DFT (r2SCAN) predicts that Cu2MgSiSe4 in I-42m has a maximum phonon wavenumber of 431 1/cm, a highest long-wavelength LO phonon frequency ω_LO of 431 1/cm, an arithmetic mean of the phonon frequencies of 181 1/cm, a Debye temperature from the mean lattice vibrational frequency of 347 K, a largest gap in the vibrational density of states (VDOS) of 92 1/cm and a phonon zero-point energy E_ZP of 33.7 meV per atom.
r²SCAN+rVV10 gives Sr2ZnBiSb in Cmc21 a maximum phonon wavenumber of 170 1/cm, a highest long-wavelength LO phonon frequency ω_LO of 169 1/cm, an arithmetic mean of the phonon frequencies of 101 1/cm, a Debye temperature from the mean lattice vibrational frequency of 193 K, a largest gap in the vibrational density of states (VDOS) of 0 1/cm and a phonon zero-point energy E_ZP of 18.7 meV per atom.
r²SCAN+U gives MgMnSbO6 in P-31c (remark: may be too low, without LO-TO splitting) a maximum phonon wavenumber of 673 1/cm.
DFT (r2SCAN) gives BaMg2FeH8 in P-3m1 a maximum phonon wavenumber of 1890 1/cm, an arithmetic mean of the phonon frequencies of 777 1/cm, a Debye temperature from the mean lattice vibrational frequency of 1490 K, a largest gap in the vibrational density of states (VDOS) of 532 1/cm, a phonon zero-point energy E_ZP of 144.5 meV per atom and a c_V(298 K) of 0.568 kJ/(kg K).
r²SCAN+rVV10 predicts that CaHPO3·H2O in P21/c has a maximum phonon wavenumber of 3493 1/cm, a highest long-wavelength LO phonon frequency ω_LO of 3493 1/cm, an arithmetic mean of the phonon frequencies of 827 1/cm, a Debye temperature from the mean lattice vibrational frequency of 1587 K, a largest gap in the vibrational density of states (VDOS) of 890 1/cm and a phonon zero-point energy E_ZP of 153.9 meV per atom.
DFT (r2SCAN) gives calcium molybdenum oxide in I41/amd a maximum phonon wavenumber of 955 1/cm, a highest long-wavelength LO phonon frequency ω_LO of 949 1/cm, an arithmetic mean of the phonon frequencies of 366 1/cm, a Debye temperature from the mean lattice vibrational frequency of 702 K, a largest gap in the vibrational density of states (VDOS) of 406 1/cm and a phonon zero-point energy E_ZP of 68.0 meV per atom. Experiment gives CaMoO4 (I41/a) a Debye temperature of 432.8 K (298 K, from elastic constants, Hill average from single-crystal elastic constants, ultrasonic pulse).
r²SCAN+U predicts that MgMnB2O5 in P-1 has a maximum phonon wavenumber of 1559 1/cm, a highest long-wavelength LO phonon frequency ω_LO of 1534 1/cm, an arithmetic mean of the phonon frequencies of 542 1/cm, a Debye temperature from the mean lattice vibrational frequency of 1040 K, a largest gap in the vibrational density of states (VDOS) of 178 1/cm and a phonon zero-point energy E_ZP of 100.8 meV per atom.
DFT (r2SCAN) gives TbNiIn in P-62m a maximum phonon wavenumber of 214 1/cm, an arithmetic mean of the phonon frequencies of 116 1/cm, a Debye temperature from the mean lattice vibrational frequency of 222 K, a largest gap in the vibrational density of states (VDOS) of 26 1/cm, a phonon zero-point energy E_ZP of 21.5 meV per atom and a c_V(298 K) of 0.219 kJ/(kg K).
r²SCAN+rVV10 predicts that Ca2BrClF2 in P4mm has a maximum phonon wavenumber of 445 1/cm, a highest long-wavelength LO phonon frequency ω_LO of 445 1/cm, an arithmetic mean of the phonon frequencies of 206 1/cm, a Debye temperature from the mean lattice vibrational frequency of 395 K, a largest gap in the vibrational density of states (VDOS) of 0 1/cm and a phonon zero-point energy E_ZP of 38.3 meV per atom.
DFT (r2SCAN) predicts that SrCu3O4 in Cmmm has a maximum phonon wavenumber of 626 1/cm, a highest long-wavelength LO phonon frequency ω_LO of 626 1/cm, an arithmetic mean of the phonon frequencies of 293 1/cm, a Debye temperature from the mean lattice vibrational frequency of 562 K, a largest gap in the vibrational density of states (VDOS) of 20 1/cm and a phonon zero-point energy E_ZP of 54.5 meV per atom.
DFT (r2SCAN) gives SrZnCr2O8 in R-3 a maximum phonon wavenumber of 993 1/cm, a highest long-wavelength LO phonon frequency ω_LO of 991 1/cm, an arithmetic mean of the phonon frequencies of 391 1/cm, a Debye temperature from the mean lattice vibrational frequency of 750 K, a largest gap in the vibrational density of states (VDOS) of 430 1/cm and a phonon zero-point energy E_ZP of 72.7 meV per atom.
DFT (r2SCAN) gives SrGaS3 in P-1 a maximum phonon wavenumber of 438 1/cm, an arithmetic mean of the phonon frequencies of 196 1/cm, a Debye temperature from the mean lattice vibrational frequency of 375 K, a largest gap in the vibrational density of states (VDOS) of 47 1/cm, a phonon zero-point energy E_ZP of 36.4 meV per atom and a c_V(298 K) of 0.448 kJ/(kg K).
DFT (r2SCAN) predicts that La3Ru in Pnma has a maximum phonon wavenumber of 146 1/cm, an arithmetic mean of the phonon frequencies of 76 1/cm, a Debye temperature from the mean lattice vibrational frequency of 146 K, a largest gap in the vibrational density of states (VDOS) of 8 1/cm, a phonon zero-point energy E_ZP of 14.1 meV per atom and a c_V(298 K) of 0.190 kJ/(kg K).
r²SCAN+rVV10 predicts that Sr3P4 in Fdd2 has a maximum phonon wavenumber of 412 1/cm, a highest long-wavelength LO phonon frequency ω_LO of 412 1/cm, an arithmetic mean of the phonon frequencies of 186 1/cm, a Debye temperature from the mean lattice vibrational frequency of 357 K, a largest gap in the vibrational density of states (VDOS) of 76 1/cm and a phonon zero-point energy E_ZP of 34.6 meV per atom.
DFT (r2SCAN) predicts that Ag2HgGeS4 in I-42m has a maximum phonon wavenumber of 387 1/cm, a highest long-wavelength LO phonon frequency ω_LO of 385 1/cm, an arithmetic mean of the phonon frequencies of 172 1/cm, a Debye temperature from the mean lattice vibrational frequency of 330 K, a largest gap in the vibrational density of states (VDOS) of 71 1/cm and a phonon zero-point energy E_ZP of 32.0 meV per atom.
DFT (r2SCAN) gives Gd3CCl3 in I4132 (remark: may be too low, without LO-TO splitting) a maximum phonon wavenumber of 405 1/cm.